Simulation summary

- AlN(0001), with NH2 on three in four of the top Al atoms and NH3 on the rest, O atom (in CO2; bonded to C, and to Al of the surface) of reacted CO2 (turned into CH2NO2 (with NH2 from the slab, on Al)), coverage 1.00 per nm²: PBEsol ΔSCF on r2SCAN+rVV10 geometries (remark: not checked against measurements; the slab has an unscreened polarization field; other products may be lower) O 1s XPS chemical shift referenced to the O atom bonded to C in the free CO2 molecule -5.28 eV
- a-In–Ga–Zn–O with cation ratio In:Ga:Zn = 1:1:2, O atom (bonded to 2 In and 1 Ga; 3.63 Å from the defect) at interstitial H (charge -1; as a hydroxyl; nearest metals Ga at 2.3 Å, Zn at 2.5 Å, Ga at 2.5 Å, Ga at 2.8 Å and Zn at 3.0 Å): LAK on r2SCAN geometries (remark: such values missed their lab check; a learned potential made the glass; metals trap two of the electrons, and in HSE06 such forms are almost never as stable as charge +1; includes a lasting rearrangement of the glass) ¹⁷O C_Q 5.15 MHz